Simulation summary

| Formula | Space group | System | Functional | Remark | Result |
|---|---|---|---|---|---|
| KBrF4 | I4/mcm | neutral F interstitial, 24-atom cell | LDA | - | net magnetic moment of the simulation cell (spin only) 1 μB; highest spin moment of any atom 0.303 μB |
| rhombohedral BiFeO3 | R3c | Ta substituting for Bi, 1 in 8 | mBEEF | - | net magnetic moment of the simulation cell (spin only) 2 μB; highest spin moment of any atom 3.994 μB |
| Cd4Zn3SeTe6 | R3m | Sb substituting for Te (site 3 of 6), 1 in 18 | r2SCAN | doubtful: the moment doesn't fit the electron count, so bands are partly filled on this k-mesh | net magnetic moment of the simulation cell (spin only) 0.556 μB; highest spin moment of any atom 0.110 μB |
| triclinic BiTaO₄ | - | Ir at the Ta position (site 1 of 2), 1/4 substitution | PBEsol | doubtful: the moment doesn't fit the electron count, so bands are partly filled on this k-mesh | net magnetic moment of the simulation cell (spin only) 1.836 μB; highest spin moment of any atom 0.702 μB |
| pyrite-type SiN₂ | - | Cd at the Si position, 6.25% Cd doping | r2SCAN | - | net magnetic moment of the simulation cell (spin only) 2 μB; highest spin moment of any atom 0.245 μB |
| NaBaBO3 | C2/m | H substituting for O (site 1 of 2), 1 in 24 | r2SCAN+D4 | - | net magnetic moment of the simulation cell (spin only) 1 μB; highest spin moment of any atom 0.073 μB |
| YCd₂SbO₆ | R3, rhombohedral | Mo at the Sb position, 1/4 substitution | PBE0 | - | net magnetic moment of the simulation cell (spin only) 1 μB; highest spin moment of any atom 0.639 μB |
| K2NiF4-type Ba₂SnO₄ | - | C at the O position (next to 1 Sn), 1/20 substitution | r2SCAN | - | net magnetic moment of the simulation cell (spin only) 2 μB; highest spin moment of any atom 1.216 μB |
| Cs₄HClBr₂ | P2/m, monoclinic | S at the Cl position, 1/4 substitution | WC | - | net magnetic moment of the simulation cell (spin only) 1 μB; highest spin moment of any atom 0.647 μB |
| Cs₂CdNiF₆ | Fm3̄m, cubic | neutral interstitial F, 30-atom simulation cell | r2SCAN+rVV10 | not the ground state | net magnetic moment of the simulation cell (spin only) 7 μB; highest spin moment of any atom 1.881 μB |
| FrRb₂Ag₃Sb₂ | R3̄m, rhombohedral | neutral antisite Sb on the Ag sublattice, 32-atom simulation cell | PBEsol | doubtful: the moment doesn't fit the electron count, so bands are partly filled on this k-mesh | net magnetic moment of the simulation cell (spin only) 0.752 μB; highest spin moment of any atom 0.207 μB |
| chalcopyrite AgInS2 | I-42d | Zr substituting for In, 12.5% Zr | r2SCAN | doubtful: the moment doesn't fit the electron count, so bands are partly filled on this k-mesh | net magnetic moment of the simulation cell (spin only) 0.778 μB; highest spin moment of any atom 0.343 μB |
| K2TaNbO6 | Cm | Zr substituting for Nb, 1 in 4 | PBEsol | doubtful | net magnetic moment of the simulation cell (spin only) 0.447 μB; highest spin moment of any atom 0.026 μB |
| ZrTaO₄ | P1̄, triclinic | Ti at the Zr position, 1/6 substitution | HSE03 | doubtful | net magnetic moment of the simulation cell (spin only) 0.758 μB |
| Mn₂FePt₃Ni₆ | P4/mmm, tetragonal | Ge at the Ni position (next to 4 Mn, 4 Ni and 4 Pt), 1/24 substitution | r2SCAN | doubtful | net magnetic moment of the simulation cell (spin only) 62.18 μB |
| Mg2Si | Fm-3m | Mo substituting for Mg, 1 in 16 | r2SCAN | doubtful: the moment doesn't fit the electron count, so bands are partly filled on this k-mesh | net magnetic moment of the simulation cell (spin only) 3.037 μB; highest spin moment of any atom 1.784 μB |
| Ba₂LaRuO₆ | R3̄, rhombohedral | Ti at the La position, 1/4 substitution | PBEsol | not the ground state | net magnetic moment of the simulation cell (spin only) 11 μB; highest spin moment of any atom 1.653 μB |
| cubic SrTiO3 | Pm-3m | Rh substituting for Sr, 1 in 8 | r2SCAN+rVV10 | doubtful: the cell's symmetry or starting geometry may have kept it from a lower structure | net magnetic moment of the simulation cell (spin only) 3 μB; highest spin moment of any atom 2.448 μB |
| Sr3CaS4 | Cmmm | N substituting for S (next to 1 Ca and 5 Sr), 1 in 16 | PBEsol | - | net magnetic moment of the simulation cell (spin only) 1 μB |
| CaMnIn4Se8 | R3m | Ga substituting for In (6-fold site), 1 in 8 | HSE03 | doubtful: the k-mesh, or the interpolation on it, may be too coarse | net magnetic moment of the simulation cell (spin only) 9.926 μB |
| NiSe₂V₂O₁₀ | P1̄, triclinic | neutral missing vanadium atom, 30-atom simulation cell | r2SCAN+rVV10 | - | net magnetic moment of the simulation cell (spin only) 3 μB; highest spin moment of any atom 1.146 μB |
| K₂BaMnV₂O₈ | P3̄m1, trigonal | neutral missing O atom (5-fold site), 28-atom simulation cell | r2SCAN | - | net magnetic moment of the simulation cell (spin only) 10 μB; highest spin moment of any atom 4.294 μB |
| Rb2MoO2S2 | C2/c | Nb substituting for Mo, 1 in 4 | r2SCAN+D3(BJ) | - | net magnetic moment of the simulation cell (spin only) 1 μB; highest spin moment of any atom 0.344 μB |
| ordered GaP₀.₆As₀.₄ | Imm2, orthorhombic | neutral missing P atom (site 2 of 2), 50-atom simulation cell | AK13 | - | net magnetic moment of the simulation cell (spin only) 1.002 μB; highest spin moment of any atom 0.311 μB |